First-principles data

Formula & Symmetry & Theory & Average volume per atom [Å³/atom] \\
\hline
ordered Mg0.25Zn0.75S & P-43m & PET-MAD-S 1.6+D3(BJ) (machine-learned potential) & 20.0 \\